Crystal & Symmetry & System & Functional & Remark & Result \\
\hline
GeSi$_{4}$C & Imm2 & - & revPBE & - & density of states within about 0.2 eV of the Fermi level 0.033 states/eV per atom \\
L11 PtCu & - & (11$\bar{2}$0) surface, 5.5 Å film & PBE & doubtful & density of states within about 0.2 eV of the Fermi level 0.726 states/eV per atom \\
BaN$_{2}$ (barium pernitride) & C2/c & (010) surface, 6.5 Å film & r2SCAN & - & density of states within about 0.2 eV of the Fermi level 0.555 states/eV per atom \\
InSb (indium antimonide) & Pmmn & (010) surface, 12.0 Å film & PBE & doubtful & density of states within about 0.2 eV of the Fermi level 0.356 states/eV per atom \\
ZrTa$_{2}$C$_{3}$ & P$\bar{3}$m1 & - & PBE & - & density of states within about 0.2 eV of the Fermi level 0.283 states/eV per atom \\
TiS & P63/mmc & - & PBEsol & - & density of states within about 0.2 eV of the Fermi level 0.570 states/eV per atom; mean Fermi velocity 2.797 10⁵ m/s \\
MnP (manganese phosphide) & - & (100)-oriented film, about 8 Å thick, with Te for the outermost P & LDA (VWN) & - & density of states within about 0.2 eV of the Fermi level 0.802 states/eV per atom; spin polarisation near the Fermi level -37.34 %; largest spin moment on one atom 2.664 μB \\
HfSTe & P3m1 & nanosheet, 2 layers & LDA & - & density of states within about 0.2 eV of the Fermi level 0.241 states/eV per atom \\
BeNi & Pm$\bar{3}$m & (110) surface, 7.3 Å film & vdW-DF-cx & - & density of states within about 0.2 eV of the Fermi level 0.475 states/eV per atom \\
ordered NiGe$_{0.5}$Si$_{0.5}$ & Pmn2$_{1}$ & (100) surface, 10.2 Å film & optB88-vdW & - & density of states within about 0.2 eV of the Fermi level 0.399 states/eV per atom \\
hexagonal tantalum disilicide & - & (0001) surface, 8.7 Å film & PBE & - & density of states within about 0.2 eV of the Fermi level 0.707 states/eV per atom \\
Zr3WRu2Si3 & Amm2 & (010) surface, 11.9 Å film & BLYP & - & density of states within about 0.2 eV of the Fermi level 0.642 states/eV per atom \\
CoPtNi & P2/m & (001) surface, 6.4 Å film & vdW-DF-cx & - & density of states within about 0.2 eV of the Fermi level 1.338 states/eV per atom; spin polarisation near the Fermi level -74.57 %; largest spin moment on one atom 1.910 μB \\
MgCu$_{2}$SnSe$_{4}$ & C2/m & (100) surface, 12.6 Å film & PBE & - & density of states within about 0.2 eV of the Fermi level 0.393 states/eV per atom \\
beta-lanthanum & - & (001) surface, 5.1 Å film & PBEsol & - & density of states within about 0.2 eV of the Fermi level 2.533 states/eV per atom \\
Cu (copper) & Fm$\bar{3}$m & - & r2SCAN & - & density of states within about 0.2 eV of the Fermi level 0.285 states/eV per atom; mean Fermi velocity 11.41 10⁵ m/s \\
rock salt titanium nitride & Fm$\bar{3}$m & - & AM05 & - & density of states within about 0.2 eV of the Fermi level 0.413 states/eV per atom; mean Fermi velocity 7.226 10⁵ m/s \\
Ti3Mo4 & C2/m & (110) surface, 4.2 Å film & PBE & - & density of states within about 0.2 eV of the Fermi level 1.492 states/eV per atom \\
ordered Zr$_{0.5}$Ti$_{0.5}$N & P4/mmm & (110) surface, 8.9 Å film & PBE & - & density of states within about 0.2 eV of the Fermi level 0.505 states/eV per atom \\
AgCuAl & Imm2 & - & r2SCAN & - & density of states within about 0.2 eV of the Fermi level 0.206 states/eV per atom; mean Fermi velocity 11.71 10⁵ m/s \\
Rh$_{2}$CoNi$_{2}$Al$_{5}$ & C2/m & (100) surface, 5.9 Å film & PW91 & - & density of states within about 0.2 eV of the Fermi level 0.304 states/eV per atom \\
MgAg & Pm$\bar{3}$m & (110) surface, 9.1 Å film & LDA & doubtful & density of states within about 0.2 eV of the Fermi level 0.398 states/eV per atom \\
CuAl2-type Ta2Ni & I4/mcm & - & LDA & - & density of states within about 0.2 eV of the Fermi level 1.014 states/eV per atom \\
Hf$_{2}$Zr$_{2}$N$_{3}$ & R3m & (11$\bar{2}$0) surface, 4.8 Å film & PBE & - & density of states within about 0.2 eV of the Fermi level 0.776 states/eV per atom \\